| crystal | system | method | remark | energy of adsorption (negative = exothermic) [eV] |
|---|---|---|---|---|
| CH3CH(CH3)OH on Cp-precovered Ru(0001) (1.9 Cp/nm²) | simulation cell of 1.59 nm² in the surface plane | RPBE//rev-vdW-DF2 | the same calculation in rev-vdW-DF2 missed its lab check on clean surfaces | 0.28 |